First-principles data

| formula | space group | system | functional | remark | static εr |
|---|---|---|---|---|---|
| trigonal MgZn5O6 | P-3m1, #164 | under 12 GPa pressure | r2SCAN | - | 16.0 |
| trigonal Rb2LiIrBr6 | P-3m1, #164 | under biaxial strain of +2.4% in the (11-20) plane, other dimensions fixed | r2SCAN | - | 7.8 |
| rhombohedral HfSeH2 | R3m, #160 | - | BLYP | doubtful | 44.9 |
| tetragonal Mg4SSe3 | I-42m, #121 | - | r2SCAN | - | 6.6 |
| orthorhombic CsRbAu2O4 | Amm2, #38 | - | r2SCAN+D3(BJ)-ATM | - | 6.1 |
| tetragonal CdZnGeSe4 | I-4, #82 | under uniaxial strain of -1.2% in the [100] direction | PBEsol | doubtful | 11.8 |
| cubic BaSrAuSb | F-43m, #216 | - | PBEsol | doubtful | 34.9 |
| tetragonal Ca3AsBrCl2 | P4/mmm, #123 | in the unit cell of Ca3SbBrCl2 | r2SCAN+D4 | - | 14.1 |
| tetragonal Ba2NaAuO4 | P4/mmm, #123 | - | PBEsol | - | 15.7 |
| tetragonal Rb2Cd2F4BrCl | I4mm, #107 | under 2 GPa pressure | r2SCAN | - | 6.1 |
| rhombohedral CdSiF6 | R-3, #148 | - | r2SCAN+D3(BJ)-ATM | - | 5.3 |
| triclinic SnGe3S8 | P1, #1 | - | PBEsol | - | 9.9 |